## OH-covered a-SiO2 with 4.1 OH sites per nm², reaction O-H* + SiI4 → O-SiI3* + HI (first ligand exchange), simulation cell of area 1.45 nm²
HSE06-D3(BJ)//r2SCAN+rVV10 results
remark: not checked against measurements; one patch of a glass that a learned potential made
adsorption energy prior to reaction (negative values indicate binding): -1.15 eV
ΔE from infinitely separated reactants to infinitely separated products: -0.61 eV
reaction energy from separated reactants to separated products at the most favorable site found: -0.92 eV
ΔE_rxn from separated reactants to products still adsorbed on the surface: -0.95 eV
ΔE for desorption of the volatile product: 0.35 eV

## amorphous Al2O3 (7.2 F nm⁻²), ligand transfer F* + GaCl3 → Cl* + GaFCl2, which hands Cl to a top Al atom (originally bonded to 2 O and 2 F), cell area 1.11 nm²
HSE06-D3(BJ)//r2SCAN+rVV10 results
remark: not checked against measurements; one patch of a glass that a learned potential made; the surface is metastable, as it has a lower form
pre-reaction adsorption energy, negative for a bound state: -1.59 eV
ΔEr from isolated reactants to desorbed products: 0.55 eV
reaction energy to the adsorbed products, referenced to the separated reactants, excluding desorption: -0.52 eV
desorption energy of the gaseous reaction product: 1.07 eV

## clean (111) surface of silicon in its 2×2 adatom reconstruction, reaction Sb(CH3)3(g) → Sb(CH3)2* + CH3* (dissociative adsorption; Sb(CH3)2 goes to the Si rest atom and CH3 to the Si adatom) at an adatom and the nearest rest atom (bare Si and bare Si), surface supercell of 1.54 nm²
rev-vdW-DF2//r2SCAN+rVV10 results
remark: not checked against measurements; the path was followed in a higher electronic state; the surface has already gained unpaired spins
adsorption energy prior to reaction, negative for binding: -0.88 eV

## diamond(111) with H on all top C atoms, one apiece, etch step (*C)3CH + Cl(g) → (*C)3C• + HCl(g) (Cl• taking H), cell area 0.88 nm²
rev-vdW-DF2//r2SCAN+rVV10 results
remark: not checked against measurements; the gas has taken charge in one state, which semilocal DFT tends to put too low; without the halogen atom's spin-orbit coupling
pre-reaction adsorption energy, negative for a bound state: -1.31 eV